Calculated properties

Within HSE06 hybrid DFT, the (110) surface of ZrMoO4 (I41/amd) (7.0 Å film) (remark: doubtful: two programs disagree under PBEsol) is found to have a γ<sub>surf</sub> of 1.37 J m-2. Se<sub>O</sub> in lithium cuprate (C2/m) (on 1 of 12 sublattice sites) was studied in r2SCAN0 (remark: doubtful), where its calculated width of the largest electronic gap close to E<sub>F</sub> equals 3.381 eV. The (100) facet of WRu<sub>3</sub> (I4/mmm) (slab thickness = 7.6 Å) was studied in r2SCAN meta-GGA, where its mean nearest-neighbour distance equals 2.571 Å, its vertical distance between the film's topmost and bottommost nuclei equals 5.642 Å and its separation of the closest pair of atoms equals 2.541 Å. A free-standing 2D crystal of HfSbSe<sub>4</sub> (C2/m) (4 layers thick) was studied in optB88-vdW, where its work function Φ equals 6.12 eV. The (10-10) surface of RhCu5 (R32) (3.8 Å film) was studied in r2SCAN+SOC (remark: doubtful: it includes the strain energy of another functional's geometry), where its γ<sub>surf</sub> equals 1.96 J m-2. Within GGA-PBEsol, the (10-10) surface of CoGa2Al6 (P-62m) (5.9 Å film) is found to have an average DOS within approximately ±0.2 eV of the Fermi level of 0.550 states/eV per atom. Within r2SCAN meta-GGA, Ca<sub>5</sub>YAg<sub>3</sub> (Amm2) is found to have an average bond length from Y to its 4 closest atoms of 3.274 Å. V<sub>Cd</sub> (q = 0) (site 2 of 3) in Cd<sub>3</sub>Zn<sub>4</sub>O<sub>7</sub> (R3m) (42-site supercell, all Δμ = 0 relative to the elemental phases) was studied in GAM (remark: doubtful: it includes the strain energy of another functional's geometry), where its formation enthalpy equals 4.24 eV. NiPtCu<sub>12</sub> (P-1) was studied in EAM (force field), where its polycrystalline shear modulus in the Voigt-Reuss-Hill approximation equals 55.99 GPa, its Young's modulus (Voigt–Reuss–Hill average) equals 146.0 GPa, its max. Γ phonon freq. (computed cell) equals 284.8 cm-1, its enthalpy of mixing ΔH<sub>mix</sub> from the C2/m end members NiCu<sub>6</sub> and PtCu<sub>6</sub> equals 2.074 meV atom⁻¹, its Hill-averaged Poisson ratio equals 0.304 and its polycrystalline longitudinal elastic wave velocity v<sub>l</sub> equals 4.387 km/s. Within SCAN, Po<sub>Br</sub> (q = 0) in ScPoBr (Pmmn) (24-site supercell, all Δμ = 0 relative to the elemental phases) (remark: doubtful: it includes the strain energy of another functional's geometry) is found to have a formation enthalpy of 2.74 eV. Within DFT-LDA, P<sub>Te</sub> (next to 6 Te) in PbTe<sub>3</sub> (P4/nmm) (on 1 of 24 sublattice sites) (remark: doubtful: it includes the strain energy of another functional's geometry) is found to have a ΔE<sub>sub</sub> of 0.96 eV. The (11-20) facet of ScHfN (P3m1) (slab thickness = 6.4 Å) was studied in r2SCAN meta-GGA, where its γ<sub>surf</sub> equals 1.99 J m-2. Sb<sub>Bi</sub> in kusachiite (copper bismuthate) (on 1 of 8 sublattice sites) was studied in GGA-PBEsol (remark: not the ground state; doubtful: the moment doesn't fit the electron count, so bands are partly filled on this k-mesh), where its average DOS within approximately ±0.4 eV of the Fermi level equals 0.166 states/eV per atom, its spin polarization near the Fermi level equals 44.96 %, its net spin magnetization integrated over the cell equals 3.833 Bohr magnetons and its maximum spin magnetic moment on a single atom equals 0.538 Bohr magnetons. The (100) facet of NbGeAs (P4/nmm) (slab thickness = 10.7 Å) was studied in HSE06 hybrid DFT, where its calculated E<sub>gap</sub> equals 0.00 eV. Within HSEsol, the (010) facet of In<sub>2</sub>Ga<sub>2</sub>As<sub>3</sub>Sb (Cm) (slab thickness = 6.3 Å) is found to have a calculated E<sub>g</sub> (direct) of 1.057 eV. Within r2SCAN meta-GGA, Al substituting for Fe in YFeIrSi2 (I-4m2) (1 in 5) is found to have an average DOS within approximately ±0.4 eV of the Fermi level of 0.444 states/eV per atom. Within PET-MAD-S 1.6 (machine-learned potential), Hf<sub>2</sub>MoWO<sub>10</sub> (Pm) is found to have a V/N of 12.9 A^3/atom. The (101) surface of Zr5Ru4Ni (P4/mmm) (9.5 Å film) was studied in r2SCAN meta-GGA, where its γ<sub>surf</sub> equals 2.48 J m-2. The (11-20) facet of Ti<sub>2</sub>Ir<sub>3</sub>Sn<sub>2</sub> (R3m) (slab thickness = 11.0 Å) was studied in HSE06 hybrid DFT, where its average DOS within approximately ±0.2 eV of the Fermi level equals 0.250 states/eV per atom. Within r2SCAN meta-GGA, a neutral Re vacancy in LiLa2ReO6 (P21/c) (40-atom cell) is found to have a mean outward relaxation of the nearest neighbours around the defect of 0.248 Å and a maximum host-atom displacement of 0.486 Å. Mo<sub>Nb</sub> in calcium pyroniobate (Fd-3m) (on 1 of 8 sublattice sites) was studied in HSE06 hybrid DFT (remark: doubtful: it includes the strain energy of another functional's geometry), where its ΔE<sub>sub</sub> equals 3.45 eV. H<sub>i</sub> (q = 0) in Hf<sub>2</sub>ZrPd<sub>9</sub> (P4/mmm) (24-site supercell, all Δμ = 0 relative to the elemental phases) was studied in vdW-DF3-opt2 (remark: doubtful: it includes the strain energy of another functional's geometry), where its formation enthalpy equals 0.69 eV. Cd substituting for Ag in CaAg2Se2 (P-3m1) (1 in 12) was studied in r2SCAN meta-GGA, where its lattice parameter along the a axis equals 4.337 Å, its length of lattice vector c equals 7.219 Å, its ⟨d⟩ from the doped site to its 7 NNs equals 2.884 Å and its lattice volume change on a per-atom basis equals 1.409 %. Mg<sub>2</sub>Rh<sub>3</sub>In (Cmmm) was studied in r2SCAN+rVV10, where its average DOS within approximately ±0.4 eV of the Fermi level equals 0.458 states/eV per atom. Mg<sub>3</sub>HfZr<sub>2</sub>Ni<sub>3</sub> (Amm2) was studied in AM05 (remark: doubtful: it includes the strain energy of another functional's geometry), where its enthalpy of mixing ΔH<sub>mix</sub> from the P-62m end members MgZrNi and MgHfNi equals -0.058 meV atom⁻¹. Zr<sub>4</sub>CN<sub>2</sub>O (Cmmm) was studied in HSE06 hybrid DFT, where its average DOS within approximately ±0.4 eV of the Fermi level equals 0.221 states/eV per atom, its polycrystalline shear modulus in the Voigt-Reuss-Hill approximation equals 147.5 GPa, its Young's modulus (Voigt–Reuss–Hill average) equals 367.5 GPa, its max. Γ phonon freq. (computed cell) equals 692.6 cm-1, its enthalpy of mixing ΔH<sub>mix</sub> from the Cmmm end members Zr<sub>4</sub>C<sub>3</sub>O and Zr<sub>4</sub>N<sub>3</sub>O equals -43.67 meV atom⁻¹ and its Hill-averaged Poisson ratio equals 0.245. Se substituting for P in Zn2SnSiP4 (I-4) (1 in 16) was studied in DFT-LDA (remark: doubtful: it includes the strain energy of another functional's geometry), where its ΔE<sub>sub</sub> equals 0.59 eV. Within r2SCAN meta-GGA, La<sub>Ca</sub> in Ca<sub>2</sub>MnNi<sub>3</sub>As<sub>4</sub> (C222) (on 1 of 6 sublattice sites) is found to have an average DOS within approximately ±0.4 eV of the Fermi level of 0.394 states/eV per atom, a spin polarization near the Fermi level of 9.91 %, a net spin magnetization integrated over the cell of 11.7 Bohr magnetons and a maximum spin magnetic moment on a single atom of 3.885 Bohr magnetons. Hf<sub>Ta</sub> (site 2 of 2) in Ta<sub>4</sub>TiC<sub>5</sub> (R-3m) (on 1 of 16 sublattice sites) was studied in GGA-PBEsol, where its average DOS within approximately ±0.4 eV of the Fermi level equals 0.302 states/eV per atom. Within HSE06 hybrid DFT, TaNbSn<sub>4</sub> (I4/mcm) is found to have an average DOS within approximately ±0.4 eV of the Fermi level of 0.434 states/eV per atom. Within rSCAN, Sr<sub>3</sub>Fe<sub>2</sub>SnO<sub>9</sub> (P-3m1) is found to have an average DOS within approximately ±0.4 eV of the Fermi level of 0.101 states/eV per atom, a spin polarization near the Fermi level of 61.92 % and a maximum spin magnetic moment on a single atom of 3.430 Bohr magnetons. Within mBEEF, B substituting for Zn (site 1 of 4) in Cd2Zn4SeTe5 (P1) (1 in 8) (remark: doubtful: it includes the strain energy of another functional's geometry) is found to have a ΔE<sub>sub</sub> of 3.54 eV.